First-principles data

formula & symmetry & method & remark & result \\
\hline
SnAu$_{3}$MnMg & R3m & N12 & not the ground state & volume 18.8 Å³/atom \\
Cu$_{4}$CoFeTa$_{2}$ & Cmmm & EAM (force field) & without LO-TO splitting & highest zone-center phonon 280 cm-1 \\